Q: What does LDA on r²SCAN+rVV10 geometries give for a shorted capacitor of monoclinic (P21/c) HfO2 (001) between Ru(0001) electrodes (8 cation planes thick, clamped to the polar phase's lattice, twofold axis a along the polar phase's long axis, hcp Ru strained to fit the film, abrupt single-domain model) (remark: not checked against measurements; the electrode is strained by up to 6.4%)?
A: The total energy referenced to the corresponding polar-phase capacitor is -29 meV per formula unit and the interface and electrostatic-field part of the energy difference from the polar capacitor is 0.16 J/m².

Q: What does PBEsol with a finer k-mesh on r²SCAN+rVV10 geometries give for a shorted Pt(110)/t-Hf₀.₅Zr₀.₅O₂(100) (P42/nmc)/Pt(110) capacitor (8 cation planes thick, ordered alloy, clamped to the polar phase's lattice, pseudocubic indices, fourfold axis in the plane along the polar phase's long axis, fcc Pt strained to fit the film, abrupt single-domain model) (remark: not checked against measurements; the electrode is strained by up to 5.7%; an electrode reconstructed; an electrode reconstructed in the reference capacitor)?
A: The total energy referenced to the corresponding polar-phase capacitor is 31 meV per formula unit.